Computed values

With r²SCAN, harmonic, we obtain for B12 Th1 (space group No. 225) (element: Th) a 1D u_rms(Th) at 298 K (r2SCAN) of 0.043 angstrom.